{"formula": "reaction Ti(N(CH3)2)3(Cp)* → Ti(N(CH3)2)3* + (Cp)* on Si-terminated C54-TiSi2(111) precovered with 7.7 CH3 per nm²", "case": "A = 1.82 nm²", "xc": "rev-vdW-DF2", "remark": "this method missed its lab check on clean surfaces' barriers; the surface itself rearranges; an adsorbed state may be short-lived; only an estimate, as no saddle converged", "E_TS − E_IS, with the adsorbed reactant as initial state [eV]": 2.16}
{"formula": "clean (110)-oriented AlAs surface", "case": "reaction PH2C(CH3)3(g) → PHC(CH3)3* + H* (dissociative adsorption; PHC(CH3)3 goes to the Al atom and H to the As atom) at two bonded surface atoms (bare Al and bare As), simulation cell of area 1.36 nm²", "xc": "HSE06-D3(BJ)//r²SCAN+rVV10", "remark": "its k-points omit Γ, so the gap may be too wide", "calculated energy gap of the unreacted thin slab including surface states [eV]": 2.20, "highest occupied level of the slab relative to the vacuum level before the reaction [eV]": -6.00, "vacuum-aligned lowest empty level of the slab before the surface reaction [eV]": -3.81, "calculated energy gap of the thin slab including surface states at the reaction's saddle point [eV]": 2.16, "calculated energy gap of the thin slab including surface states with the products bound to the surface [eV]": 2.11}
{"formula": "P-doped β-Ga2O3 (C2/m, 1.67% of Ga sites substituted, 6.3×10²⁰ cm⁻³)", "case": "charge-neutral periodic doping, site bonded to 4 oxygen atoms, cell fixed to the undoped r2SCAN lattice, dopant site symmetry m, no spin-orbit interaction", "xc": "LAK on r²SCAN geometries", "remark": "the same calculation in HSE06 missed its lab check", "Burstein–Moss shift ΔE_BM (undoped host, rigid bands, same electron concentration) [eV]": 1.204, "Drude effective mass of the dopant-free host with as many conduction electrons, modelled with rigid bands [m₀]": 0.457, "unscreened plasma energy of the undoped host in the rigid-band approximation at the same electron concentration [eV]": 1.96}
{"formula": "the reaction HCOOH* → HCOO* + H* on Ir(211) precovered with 9.1 CO per nm²", "case": "1.09 nm² cell", "xc": "r²SCAN+rVV10//rev-vdW-DF2", "remark": "the same calculation in rev-vdW-DF2 missed its lab check on clean surfaces' barriers; any barrier to entering the layer is left out", "transition-state level on the energy profile, with the gas-phase reactant as zero [eV]": -0.41}
{"formula": "cubic La2O3", "sg": "Ia-3", "case": "interstitial P, in the growth that favours it most, with chemical potentials relative to the elements of -0.62 eV for P", "xc": "r²SCAN with HSE06 band edges", "remark": "a lower state may be missing; not checked against measurements", "defect formation energy of the +3 charge state for E_F at the valence band edge [eV]": -6.34, "defect formation energy of the +2 charge state for E_F at the valence band edge [eV]": -2.63, "defect formation energy of the +1 charge state for E_F at the valence band edge [eV]": -0.12, "defect formation energy of the 0 charge state for E_F at the valence band edge [eV]": 3.48, "defect formation energy of the -1 charge state for E_F at the valence band edge [eV]": 6.35, "defect formation energy of the -2 charge state for E_F at the valence band edge [eV]": 10.24}
{"formula": "*TiI2 + *H → *TiI + *HI on the mixed Si/Ti-terminated Ti5Si3(0001) surface", "xc": "optB88-vdW//rev-vdW-DF2", "remark": "this method puts whole depositions too far uphill; the program warned about an electronic state", "reaction energy with each species adsorbed separately [eV]": 2.94}
{"formula": "gas-phase conversion of Ti(CH3)Cl3 to Ti(CH3O)Cl3 via protonolysis by CH3OH with release of CH4", "xc": "transition-state theory with Eckart tunneling on CCSD(T)//ωB97X-D3(BJ)", "remark": "the same calculation in ωB97M-V missed its lab check on rates; its basis overbinds saddles with such heavy atoms, so the barrier is probably too low", "log10 rate constant (cm3 molecule-1 s-1, 100 °C, high-P limit)": -19.2, "log10 rate constant (cm3 molecule-1 s-1, 200 °C, high-P limit)": -18.3, "log10 rate constant (cm3 molecule-1 s-1, 300 °C, high-P limit)": -17.7, "log10 rate constant (cm3 molecule-1 s-1, 400 °C, high-P limit)": -17.2}
{"formula": "amorphous In-Ga-O with In:Ga = 1:5", "case": "Ga atom (with a share of the trapped electrons; neighbours O at 1.86, 1.89 and 1.91 Å; nearest metal Ga at 2.38 Å; 1.63 Å from the defect) at an O vacancy holding one H (charge -1; as H on metal; the missing O was bonded to 1 In and 2 Ga; nearest metals Ga at 1.4 Å, Ga at 1.6 Å, In at 2.4 Å, Ga at 2.8 Å and Ga at 3.4 Å)", "xc": "r²SCAN ΔSCF", "remark": "not checked against measurements; a learned potential made the glass; metals trap two of the electrons, and in HSE06 such forms are almost never as stable as charge +1; without the cell's charged background, about 0.2 eV higher per unit of positive charge", "Ga 2p core-level shift (CLS) from the mean Ga binding energy in the pristine film [eV]": -0.60}
{"formula": "amorphous In-Ga-Zn oxide (In:Ga:Zn = 2:3:1)", "case": "O atom (bonded to 2 In and 1 Ga; 2.67 Å from the defect) at an O vacancy holding two H (charge 0; as two H on metals; the missing O was bonded to 1 In and 2 Ga; nearest metals In at 1.9 Å, Ga at 2.0 Å, Ga at 2.5 Å, Ga at 3.2 Å and Ga at 3.6 Å)", "xc": "r2SCAN", "remark": "not checked against measurements; a learned potential made the glass; includes a lasting rearrangement of the glass; with the core hole its sign may differ", "initial-state contribution to the O 1s binding energy shift from the average over O atoms in the defect-free film [eV]": -0.31, "O 1s binding energy shift in the initial-state approximation, relative to the same atom without the defect [eV]": 0.05}
{"formula": "gaseous AlH3(PMe3)", "case": "name: trihydrido(trimethylphosphine)aluminium", "xc": "binary-encounter-Bethe (BEB) theory on G0W0 levels//ωB97X-D3(BJ)", "remark": "this method missed its lab check", "σ_max (total electron-impact ionization) [Å²]": 17.8}
{"formula": "aluminium nitride", "sg": "P63mc, No. 186", "case": "ordered alloy formed by replacing 1 out of every 8 N atoms with Te, wurtzite phase, neutral Al8N7Te cell with P3m1 symmetry, under uniaxial tensile stress in the [0001] direction", "xc": "r2SCAN", "remark": "not checked against measurements; the structure may change to another form before the highest stress; earlier instabilities weren't tested; the guest probably rearranges at a first, lower peak", "ideal tensile strength (a later, higher peak of the true stress) [GPa]": 24.7}
{"formula": "H2(ads) on (Al,Rh)-terminated RhAl(110) with preadsorbed Al (15.8 nm⁻²)", "case": "A = 1.01 nm²", "xc": "RPBE//rev-vdW-DF2", "remark": "the same calculation in rev-vdW-DF2 missed its lab check on clean surfaces; it may split as it lands; it binds differently on the clean surface", "change in adsorption energy relative to the clean surface (positive = weaker binding) [eV]": 0.32}
{"formula": "Mo(C6H6)2* fragmentation step giving Mo(C6H6)* + C6H6* on an Mo(321) slab", "xc": "harmonic transition-state theory on rev-vdW-DF2", "remark": "this method missed its lab check on barriers; an adsorbate's ring lies on the surface, and has nearly left its metal; close to its periodic image, so may depend on the cell's size; the barrier may be too low, as DFT didn't follow the whole path; DFT didn't follow the whole path; an earlier saddle may be higher", "log10(k_1/s⁻¹), forward step, T = 200 °C": 11.2, "log10(k_1/s⁻¹), forward step, T = 300 °C": 11.5, "log10(k_1/s⁻¹), forward step, T = 400 °C": 11.7, "common logarithm of the rate constant of the back reaction in s⁻¹ per site, at 300 °C and unit coverages": 5.5}
{"formula": "the aqueous oxidation of the Ge-H bond of GeH2(GeH3)-H (a cluster model of germanium) by ClO⁻", "case": "3 further explicit waters, etchant at 1 mol/L, one-step oxidation", "xc": "ωB97M-V/C-PCM//B3LYP-D4", "remark": "this method missed its lab check; B3LYP-D4 and ωB97M-V disagree, so the saddle may be misplaced; only the oxidant's O transfer was searched, and its Cl transfer may be much faster; ωB97M-V's barriers for Ge and SiGe are far above those from measured etch rates", "largest free energy barrier at 25 °C measured from the reactants or any preceding minimum [kJ/mol]": 141.3, "log10(k_Eyring/s⁻¹) per bond at 25 °C with 1 mol/L etchant": -12.0}
{"formula": "clean MgO(100)", "case": "N atom (bonded to H, C and Si, and to Mg of the surface; one of 2 alike) of intact adsorbed SiH2(NHtBu)2, at a coverage of 0.71/nm²", "xc": "PBEsol ΔSCF on r²SCAN+rVV10 geometries", "remark": "its lab check passed, but had no case like this", "N 1s BE (vs. E_vac of the adsorbate-free surface, one-point calibration to experiment) [eV]": 402.75}
{"formula": "H-precovered InN(0001)", "case": "reaction GeH4(g) + H* → GeH3* + H2(g) (exchange with a surface group; the molecule's H atom bonds to the surface group's H atom, and the rest of the molecule stays on the surface) at a surface In atom, H coverage of 3/4 monolayer, surface supercell of 1.30 nm²", "xc": "transition-state theory on HSE06-D3(BJ)//r²SCAN+rVV10", "remark": "not checked against measurements", "log10 r (r in s⁻¹ per free site), from the gas phase at 1 Torr and 400 °C": 1.7, "log10 r (r in s⁻¹ per free site), from the gas phase at 1 Torr and 550 °C": 2.0, "log10 r (r in s⁻¹ per free site), from the gas phase at 1 Torr and 700 °C": 2.3, "log10 k_ads→TS (k in s⁻¹) at 400 °C": 5.8, "log10 k_ads→TS (k in s⁻¹) at 550 °C": 6.9, "log10 k_ads→TS (k in s⁻¹) at 700 °C": 7.6}
{"formula": "anatase TiO2(001) after fluorination to 4.7 terminal F per nm²", "case": "etch step HBr(g) → Br (on 1 Ti) + H (on 1 O), with the surface's Ti-F formed (HBr splitting its H-Br bond, starting over Ti and O), cell area 1.28 nm²", "xc": "ωB97M-V//r²SCAN+rVV10", "remark": "not checked against measurements; a higher saddle may lie on the way; the saddle covers only a later part of the step", "E_a from the adsorbed state [eV]": 0.38, "apparent activation barrier relative to the separated reactants [eV]": 0.06, "max_(i<j) (E_j − E_i) along the reaction path [eV]": 0.38}
{"formula": "2H-WSe2 (space group P63/mmc) with S replacing 1% of the Se atoms (3.2×10²⁰ cm⁻³)", "case": "neutral dopants periodically arranged in the layered bulk, cell fixed to the undoped r2SCAN+rVV10 one, spin-orbit interaction omitted", "xc": "TASK on r²SCAN+rVV10 geometries", "remark": "not checked against measurements", "CB group velocity divided by that of the pristine host, corrected for supercell folding and taken at the level one electron per impurity atom would reach": 1, "conduction-band unfolding weight at the nominal Fermi energy for one electron per impurity [%]": 99, "projection of the conduction band onto S atoms at the Fermi energy for one electron per dopant atom [%]": 0.3, "pre-doping CB weight on the replaced atom at E_F for 1 e⁻ per dopant [%]": 0.4}
{"formula": "N on Si's site near the interface of pseudomorphic Si0.75Ge0.25 on Si(001)", "case": "0.3 Å on the Si side of interface 1, site bonded to 4 Si atoms", "xc": "TASK", "remark": "one site in one model; the same calculation in HSE06 missed its lab check", "effective correlation energy U (negative for negative-U behavior), charge state 0 [eV]": 0.66}
{"formula": "Ga vacancy point defect near the junction of GaN(0001) and Al0.5Ga0.5N lattice-coherent with it in the plane", "case": "depth 1.6 Å in GaN, interface 2 = N-polar (000-1) GaN meeting Al0.5Ga0.5N, 4 N nearest neighbours", "xc": "HSE06", "remark": "one site in one model; the defect moves or rebonds away from this site; not converged with the cell's size; this method missed its lab check; includes rebonding", "ΔQ between the relaxed geometries of charge states +3 and 0 [amu^½ Å]": 11.7}
{"formula": "the transition state of the gas-phase protolysis SiBr2(OH)2 + H2O → SiBr(OH)3 + HBr", "case": "singlet path", "xc": "ωB97X-D3(BJ)", "length of the developing hydrogen–bromine bond [Å]": 1.94, "forming-bond H-Br Mayer BO": 0.31}
{"formula": "amorphous In-Ga-O with In:Ga = 1:1", "case": "In atom (bonded to 5 O and 1 H; to 6 O without the defect; 2.06 Å from the defect) at an O vacancy holding two H (charge 0; as two H on metals; the missing O was bonded to 2 In and 1 Ga; nearest metals Ga at 1.7 Å, In at 2.2 Å, In at 2.2 Å, In at 3.6 Å and Ga at 3.7 Å)", "xc": "r2SCAN", "remark": "such values missed their lab check, which had only other elements; a learned potential made the glass; the sign means little, as η is near 1", "¹¹⁵In nuclear quadrupole coupling constant (C_Q) [MHz]": -293, "EFG asymmetry parameter η": 0.98}
{"formula": "nitrogen substituting for oxygen near the interface of amorphous HfO2 on amorphous InGaZn4O7", "case": "a-InGaZn4O7 side, 0.8 Å from interface 2, local coordination 1 Hf + 1 In + 2 Zn", "xc": "HISS", "remark": "one site in one model; a metastable level in HSE06; the glass itself may hold the carrier; includes a wider rearrangement of the stack; the same calculation in HSE06 missed its lab check", "thermodynamic transition level ε(+1/0) relative to the valence band maximum of amorphous InGaZn4O7 [eV]": 2.80}
{"formula": "gaseous SiCl2(SMe2)", "case": "name: dichloro(dimethyl sulfide)silicon", "xc": "G0W0@ωB97X-D3(BJ)//ωB97X-D3(BJ)", "binding energy of occupied level 1, counted from the highest, with levels of like energy grouped [eV]": 8.5, "binding energy of occupied level 2, counted from the highest, with levels of like energy grouped [eV]": 10.7, "binding energy of occupied level 3, counted from the highest, with levels of like energy grouped [eV]": 10.8, "binding energy of occupied level 4, counted from the highest, with levels of like energy grouped [eV]": 11.3, "binding energy of occupied level 5, counted from the highest, with levels of like energy grouped [eV]": 11.8, "binding energy of occupied level 6, counted from the highest, with levels of like energy grouped [eV]": 12.1}